Simulation summary

HSE06+D3(BJ) gives PSI in C2/m (remark: without LO-TO splitting) an ω_max(Γ) of 502 cm-1.